DFT results

1. TaNb₃CN (Imm2): HSE calculated energy band gap 0.00 eV
2. FeTe5 (C2/m): PBEsol+DMFT largest paramagnetic-state d-shell local moment at long times 2.144 Bohr magnetons, maximum short-time (τ = 0) d-shell moment 2.380 Bohr magnetons